First-principles data

SnPbSe2Te (R3m, No. 160) | SevenNet-l3i5 (machine-learned potential) (remark: doubtful: it includes the strain energy of another functional's geometry) | formation energy -0.31 eV atom⁻¹
WMoTe4 (Pm) | optB88-vdW (remark: doubtful: it includes the strain energy of another functional's geometry) | formation energy -0.12 eV atom⁻¹
MoWTe2Se2 (Pm, No. 6) | revTPSS (remark: doubtful: it includes the strain energy of another functional's geometry) | formation energy -0.41 eV atom⁻¹
Mg6SeTe5 (P3m1) | PBE+D3(BJ) (remark: doubtful: it includes the strain energy of another functional's geometry) | formation energy -0.82 eV atom⁻¹
rutile HfO2 (P42/mnm) | r2SCAN | formation energy -3.76 eV atom⁻¹; vs experiment: HfO2 (monoclinic, P21/c): formation enthalpy = -1113 kJ/mol, or -3.845 eV/atom (298 K)
Al4CuTi (P4/nmm, No. 129) | PET-OMat-S (machine-learned potential) | formation energy 0.03 eV atom⁻¹
HgPbSe2 (R3m, No. 160), sheet, layer number N = 1 | rev-vdW-DF2 | formation energy -0.08 eV atom⁻¹
ordered CdSe0.5Te0.5 (P3m1, No. 156) | PET-OMAD-S (machine-learned potential) | formation energy -0.45 eV atom⁻¹
SnAgAu2 (Cmcm, No. 63) | optB86b-vdW (remark: doubtful: it includes the strain energy of another functional's geometry) | formation energy -0.07 eV atom⁻¹
SrCH2O3Cl (C2/m) | PBE (remark: doubtful: it includes the strain energy of another functional's geometry) | formation energy -1.68 eV atom⁻¹
InGaAlN3 (P21) | PBEsol | formation energy -0.71 eV atom⁻¹
Al3SrLiP4 (P-43m, No. 215) | PET-OMat-S (machine-learned potential) | formation energy -0.58 eV atom⁻¹